Calculated properties

formula; system; theory; remark; relative difference in ideal tensile strength (segregated minus clean boundary) [%]
fcc Cu bicrystal with substitutional Ag at its Σ5 (310)[001] symmetric tilt boundary; boundary decorated with one Ag atom per 0.20 nm², elongated along its normal at 0 K with the cross-section held fixed, bicrystal cell of 40 sites, smallest width 3.6 Å, interboundary distance 12 Å; DFT-r2SCAN; "not checked against measurements; too small to tell from the scatter between runs"; -6.2